## a single Ti adatom at an A step (with a square microfacet) of Rh(111)
PBEsol results
remark: the same calculation in r2SCAN+rVV10 missed its lab check on barriers
hopping barrier on the upper terrace: 0.311 eV
hopping barrier along the step's foot: 0.472 eV
barrier for descending the step by a hop, from its upper edge: 0.754 eV
Ehrlich-Schwoebel barrier by a hop (descent saddle less terrace saddle): 0.722 eV
barrier for descending the step by exchange, from its upper edge: 0.427 eV
Ehrlich-Schwoebel barrier by exchange (descent saddle less terrace saddle): 0.395 eV